Task: estimate the r2SCAN with semicore states result for a Ga atom (bonded to 5 O at 1.85 to 2.12 Å) in amorphous InGaZnO4 (cooled at 3 K/ps) (defect-free, quenched sample 5) (remark: such values missed their lab check; a learned potential made the glass).
Answer: gallium-71 quadrupolar coupling C_Q -9.2 MHz